Calculations on monoclinic SrSb$_5$ [#12] with r2SCAN+rVV10 yield a σ$_{abs}$/V for a small spherical nanoparticle in water at λ = 400–700 nm of 12 μm²/μm³ and a σ$_{abs}$/V for a small spherical nanoparticle in water at λ = 700–1350 nm of 3.3 μm²/μm³.

With r2SCAN, we obtain for tetragonal Pd$_2$RhSb [#123] a σ$_{abs}$/V for a small spherical nanoparticle in water at λ = 400–700 nm of 11 μm²/μm³ and a σ$_{abs}$/V for a small spherical nanoparticle in water at λ = 700–1350 nm of 2.9 μm²/μm³.

Calculations on triclinic Zr(NH$_3$)F$_4$ [#2] with r2SCAN+rVV10 shifted to the HSE06 gap yield a lowest photon energy with direct absorption coefficient α$_{dir}$ ≥ 1 μm⁻¹ of 7.19 eV, a calculated excess of the optical onset over the energy gap of 0.38 eV, a lowest photon energy with direct absorption coefficient α$_{dir}$ ≥ 10 μm⁻¹ of 8.30 eV, an α$_{direct}$ at λ = 589 nm of 0.00 per μm and a η$_{max}$ of an ideal 0.5 μm thick solar cell (direct transitions only) of 0.0 %.

Calculations on monoclinic CoC$_4$O$_4$·4H$_2$O [#15] with r2SCAN+U+rVV10 yield a closest H–O contact distance of 0.97 angstrom, a closest C–O contact distance of 1.25 angstrom and a closest Co–O contact distance of 2.06 angstrom.